Calculated properties

formula & symmetry & functional & result \\
\hline
orthorhombic MnPt$_{8}$ & Immm & r²SCAN & elastic constant (C11) 387 GPa; elastic constant (C12) 174 GPa; elastic constant (C13) 204 GPa; elastic constant (C22) 361 GPa; elastic constant (C23) 216 GPa; elastic constant (C33) 327 GPa \\
monoclinic CoNi$_{6}$Zr$_{2}$ & C2/m & r²SCAN & elastic constant (C11) 311 GPa; elastic constant (C12) 151 GPa; elastic constant (C13) 103 GPa; elastic constant (C22) 322 GPa; elastic constant (C23) 120 GPa; elastic constant (C33) 320 GPa \\
triclinic C$_{10}$H$_{12}$N$_{2}$NiO$_{6}$S$_{2}$ & P$\bar{1}$ & r²SCAN+rVV10 & elastic constant (C44) 8.7 GPa; elastic constant (C55) 25.9 GPa; elastic constant (C66) 8.1 GPa; elastic constant (C14) 0.9 GPa; elastic constant (C15) -4.1 GPa; elastic constant (C16) -2.0 GPa \\
rhombohedral Ba$_{2}$GaO$_{6}$Ta & R$\bar{3}$m & r²SCAN & elastic constant (C11) 242 GPa; elastic constant (C12) 91.5 GPa; elastic constant (C13) 75.8 GPa; elastic constant (C33) 296 GPa; elastic constant (C44) 52.8 GPa; elastic constant (C14) 2.1 GPa \\